Computed values

| Compound | Symmetry | Functional | Real permittivity ε′ at 633 nm | Optical dielectric constant (imaginary part, 633 nm) |
|---|---|---|---|---|
| trigonal WMo$_{3}$Te$_{2}$Se$_{4}$S$_{2}$ | P3m1, trigonal | r²SCAN+rVV10 | 21 | 8.3 |
| tetragonal Mg$_{5}$Pd$_{4}$Zn | P4/mmm, tetragonal | r2SCAN | -14 | 11 |
| AgAu5Zn8 | I-4 | r2SCAN | -20 | 23 |
| monoclinic Au$_{3}$Zn$_{5}$ | C2/m, monoclinic | r2SCAN | -24 | 38 |